Formula, Symmetry, Method, Result
Tl3YSc2Te6, C2/m, r²SCAN+rVV10, minimum scandium–tellurium bond distance d_min 2.95 Å; minimum yttrium–tellurium bond distance d_min 3.06 Å; minimum thallium–tellurium bond distance d_min 3.37 Å
K4AmF10, C2/m, r²SCAN, E_above_hull 18 meV per atom; cohesive energy per atom 3.87 eV atom⁻¹; crystal density 3.76 g/cm³; formation enthalpy with spin-orbit coupling -2.945 eV atom⁻¹